Computed values

compound & system & method & remark & net Bader charge per area of the lower W [e/nm²] & net Bader charge per area of the TiN [e/nm²] & net Bader charge per area of the upper W [e/nm²] \\
\hline
BCC W(110)/BCC W(110) contact with a cubic (B1) TiN(001) interlayer 2 atomic layers thick & bottom/middle/top, surface cell ratio 15:12:15, ε$_{max}$ = 2.2%, in-plane rotation of close-packed rows between adjacent crystals 8° (lower interface), 8° (upper interface) & r²SCAN & an idealized interface & 0.8 & -1.7 & 0.8 \\